Crystal	Space group	Method	Result
ordered PbI0.75Br1.25	P3m1, No. 156	r2SCAN+rVV10	6s orbital population per Pb atom (occupied states) 2.0; occupied Pb 6s band center relative to the valence band maximum -6.59 eV; 6p orbital population per Pb atom (occupied states) 1.5; 5p orbital population per I atom (occupied states) 5.2; occupied I 5p band center relative to the valence band maximum -1.23 eV; 4p orbital population per Br atom (occupied states) 5.4
SO3	Ama2	r2SCAN+rVV10	electron effective mass m_e* along the a direction 0.32 m₀; effective mass of electrons along the crystallographic c axis 2.5 m₀; electron effective mass along [010] 4.8 m₀